DFT results

* zinc-blende SiGe (F-43m): GFN1-xTB (tight binding) mean atomic volume 23 A^3/atom
* bcc Ni: DFT-LDA net spin moment 0.5 μ_B/atom [observed: Ni (bcc, Im-3m): saturation moment per atom 0.52 μB (film under 3.5 nm thick on GaAs(001))]